Formula	Symmetry	System	Functional	Remark	Result
Ti2MgO4	Fd-3m, no. 227	-	PBEsol	-	density of states within about 0.4 eV of the Fermi level 0.576 states/eV per atom
VWS3Se	P3m1	-	HSE06+D3(BJ)	-	density of states within about 0.4 eV of the Fermi level 0.064 states/eV per atom; spin polarisation near the Fermi level 34.33 %; largest spin moment on one atom 1.130 μB
Al4NiCuMo10	I-42m, no. 121	-	N12	-	density of states within about 0.4 eV of the Fermi level 0.662 states/eV per atom
Zn3La5	P6_3/mcm, no. 193	-	PBEsol	-	density of states within about 0.4 eV of the Fermi level 1.373 states/eV per atom
Cu3Pd5	P6_3/mcm, no. 193	-	r2SCAN	-	density of states within about 0.4 eV of the Fermi level 1.044 states/eV per atom; energy relative to the P4/mmm structure 120.8 meV/atom
TaNiSr2O6	Fm-3m, no. 225	treated as non-magnetic	MS-PBEl	-	density of states within about 0.4 eV of the Fermi level 0.301 states/eV per atom; energy relative to the ferromagnetic start 394.7 meV per Ni atom
Bi2ZrTi3P2	P-6m2, no. 187	under 5 GPa	PBEsol	-	density of states within about 0.4 eV of the Fermi level 0.488 states/eV per atom
NiSiP2	R3m, no. 160	-	WC	-	density of states within about 0.4 eV of the Fermi level 0.399 states/eV per atom
Al7Co2Mn2	C2/m, no. 12	(001)-plane biaxial strain: +2%	PBEsol	doubtful: this method may have relaxed the cell to another structure than the given one	density of states within about 0.4 eV of the Fermi level 0.692 states/eV per atom; spin polarisation near the Fermi level -4.99 %; largest spin moment on one atom 0.153 μB
Ti12Cu3Ni	I4/mmm	+1% uniaxial strain along [110]	PBEsol	-	density of states within about 0.4 eV of the Fermi level 1.047 states/eV per atom; energy relative to the unstrained cell 0.532 meV/atom; uniaxial stress, positive in tension 1.033 GPa
Re3WP6Sb2	Cm, no. 8	-	r2SCAN	-	density of states within about 0.4 eV of the Fermi level 0.299 states/eV per atom
LuFeSi	Pnma	-	r2SCAN+SOC	-	density of states within about 0.4 eV of the Fermi level 0.923 states/eV per atom
TaHf3S2Se4Te2	P3m1, no. 156	-	r2SCAN+D3(BJ)	-	density of states within about 0.4 eV of the Fermi level 0.390 states/eV per atom
Ag8V	I4/mmm, no. 139	ferromagnetically ordered	PBEsol	-	density of states within about 0.4 eV of the Fermi level 0.620 states/eV per atom; spin polarisation near the Fermi level 45.16 %; largest spin moment on one atom 2.517 μB
Sn3Cd4S7	Imm2, no. 44	-	GAM	-	density of states within about 0.4 eV of the Fermi level 0.080 states/eV per atom
Al8Cu2Ni3Rh3	P4/mmm, no. 123	-	PBEsol	-	density of states within about 0.4 eV of the Fermi level 0.381 states/eV per atom; shear modulus (Hill average) 79.15 GPa; Young's modulus (Hill average) 206.4 GPa; elastic constant C11 305.3 GPa; elastic constant C12 73.21 GPa; elastic constant C13 148.8 GPa
Ba3RuFe2Se9	P-3m1	-	OFR2	-	density of states within about 0.4 eV of the Fermi level 0.833 states/eV per atom; spin polarisation near the Fermi level -26.76 %; largest spin moment on one atom 2.897 μB
Sc3SnO2	P63/mmc	+0.75% shear strain between [0001] and [1-100]	HSE06	-	density of states within about 0.4 eV of the Fermi level 0.362 states/eV per atom; energy relative to the unstrained cell 0.208 meV/atom; shear stress 0.627 GPa
SnCu4GeTe6	Cm, no. 8	-	HSE06	-	density of states within about 0.4 eV of the Fermi level 0.075 states/eV per atom
HfAuMn	I4mm	on the lattice of HfPdMn	PBEsol	-	density of states within about 0.4 eV of the Fermi level 0.799 states/eV per atom; shear modulus (Hill average) 58.63 GPa; Young's modulus (Hill average) 158.7 GPa; largest spin moment on one atom 3.039 μB; Poisson's ratio (Hill average) 0.353
Sn2Rh	Cmce, no. 64	[100] axis strained uniaxially by -2%	HSE06	doubtful: the average over energy may be far from the value at the Fermi level itself, and can even change the other way	density of states within about 0.4 eV of the Fermi level 0.296 states/eV per atom
PtPdSe4	Pca2_1, no. 29	-	r2SCAN	-	density of states within about 0.4 eV of the Fermi level 0.611 states/eV per atom
Pt2VS6	R-3, no. 148	ferromagnetically ordered	rVV10	-	density of states within about 0.4 eV of the Fermi level 0.469 states/eV per atom; spin polarisation near the Fermi level 76.01 %; largest spin moment on one atom 1.204 μB
Cu3SbSe4	Pmm2, no. 25	-	BLYP	-	density of states within about 0.4 eV of the Fermi level 0.554 states/eV per atom
Ti3W3Al2C4	P3m1	-	LAK	-	density of states within about 0.4 eV of the Fermi level 0.367 states/eV per atom
AlGa2Co3	I4/mmm, no. 139	I4/mmm ordered phase, 67% dissimilar pairs	PBEsol	-	density of states within about 0.4 eV of the Fermi level 0.585 states/eV per atom; energy relative to the P4/mmm order 0.112 meV/atom
Pt4Ru4Mo4W3Ta	Immm, no. 71	-	MVS	-	density of states within about 0.4 eV of the Fermi level 0.614 states/eV per atom
Cu6Ta7	R-3m, no. 166	-	N12	-	density of states within about 0.4 eV of the Fermi level 0.791 states/eV per atom
Bi8O8Te3S	P4/mmm	+1.5% shear strain between [110] and [001]	PBEsol	-	density of states within about 0.4 eV of the Fermi level 0.043 states/eV per atom; energy relative to the unstrained cell 0.310 meV/atom; shear stress 0.346 GPa
Tl2Zn4NbTa	P4/mmm, no. 123	(110)-plane biaxial strain: -0.5%	r2SCAN	-	density of states within about 0.4 eV of the Fermi level 0.265 states/eV per atom; energy relative to the unstrained cell 0.653 meV/atom; mean in-plane stress, positive in tension -1.183 GPa
Zn8La2SrBa5	I4/mmm, no. 139	-	WC	doubtful	density of states within about 0.4 eV of the Fermi level 0.787 states/eV per atom
Mg5Ir6Al	Immm	-	WC	-	density of states within about 0.4 eV of the Fermi level 0.707 states/eV per atom